DFT results

* MgCdZn₂Te₄ [P3m1], (11-20)-oriented surface, 6.6 Å thick layer: vdW-DF2 (remark: doubtful: it includes the strain energy of another functional's geometry) γ_surf 0.26 J m-2
* Co [P6/mmm], (0001) surface, 10.4 Å film: WC total magnetic moment per atom 1.65 μB/atom